Simulation summary

Formula; Space group; Case; Method; Electron effective mass [m_e]
Ag2HOI; Pnma, No. 62; -; r²SCAN; 0.35
Cu4ClI3; Cm; +3.6% shear strain between [001] and [010]; PBEsol; 0.18